Calculated properties

Crystal & Symmetry & Theory & Density of electronic states g(E) within roughly 0.4 eV on either side of the Fermi level [states/eV per atom] \\
\hline
Cl2Li2N2NbTa & #187 & DFT-LDA & 0.430 \\